Calculated properties

3C-SiC in F-43m, B_Si–C_Si center, ground-state configuration in each charge state
functional: HSE06
remark: not checked against measurements
relaxation volume (charge 0): -13.6 Å³
slope of the formation energy with tensile biaxial strain in the (001) plane (charge 0, minimum over orientations): 221 meV/%
slope of the formation energy with tensile biaxial strain in the (001) plane (charge 0, maximum over orientations): 282 meV/%
slope of the formation energy with tensile strain under uniaxial stress along [110] (charge 0, minimum over orientations): 71 meV/%
slope of the formation energy with tensile strain under uniaxial stress along [110] (charge 0, maximum over orientations): 179 meV/%